Calculated properties

vacancy-ordered double perovskite rubidium hexachloroplatinate(IV) by HSE06 → theoretical Eg^dir 3.277 eV
Na2La2NCl5 (I4/mmm) by HSE06+D3(BJ) → theoretical Eg^dir 0.542 eV
B6NP4As (P3m1) by GW (G0W0 from HSE06) → theoretical Eg^dir 1.467 eV
CO2 (Pbcn), at 6 GPa by evGW0@r²SCAN → theoretical Eg^dir 10.95 eV
Li2PtBr6 (Fm-3m) by rSCAN → theoretical Eg^dir 1.247 eV
Sc3InAl2N6 (Amm2) by B1WC → theoretical Eg^dir 1.851 eV
barium sulphide (BaS) (Pm-3m), P = 1.5 GPa by PBEsol → theoretical Eg^dir 1.350 eV [measured: BaS (NaCl type, Fm-3m) at ambient pressure: smallest direct gap 3.94 eV (single crystal, 2 K, direct gap at X point)]
RbKSrCr2O8 (R3m), +4.5% (0001) biaxial strain, out-of-plane dimension fixed by HSE06 → theoretical Eg^dir 4.579 eV, E_strain 15.15 meV per atom, average in-plane normal stress (+ tensile, − compressive) 3.053 GPa